Formula  Symmetry  Case  measured  Method  Remark  Result
Pd  -  (311) film, ~10 Å thick, outermost Pd replaced by Co  -  DFT-PBEsol  -  magnetic moment per atom 0.74 Bohr magnetons per atom
AuAg  P-6m2  -  -  DFT-PBE  doubtful  electronic density of states near the Fermi level (within about 0.4 eV) 0.316 states/eV per atom
LaCl3  -  (0001) film, about 9 Å thick, with Br for the outermost Cl  -  rev-vdW-DF2  -  ionization energy 6.98 eV
LiAlS2  P3m1  neutral Al-on-S antisite (next to 3 Al and 1 Li), 36-atom cell, from the pure elements  -  PBE+D3  doubtful: it includes the strain energy of another functional's geometry  defect formation enthalpy ΔHf 4.90 eV
Bi2Se3  Pnma  (100) surface, 5.8 Å film  bulk Bi2Se3 (tetradymite, R-3m): band gap 0.27 eV (298 K)  HSE06@PBE  -  calculated direct band gap 1.723 eV
Si6GeC5  P31m  neutral Si-on-C antisite (site 2 of 2), 36-atom cell, from the pure elements  -  PET-OMat-S+D3(BJ) (machine-learned potential)  -  defect formation enthalpy ΔHf 1.87 eV
orthorhombic AlGaNAs  P2221, no. 17  -  -  DFT-PBE  -  elastic Debye temperature θD 414.9 K
t-Bi2Pt  -  tin at the bismuth position (site 2 of 3), substituted fraction x = 1/18  -  DFT-PBEsol  -  substitutional energy -0.16 eV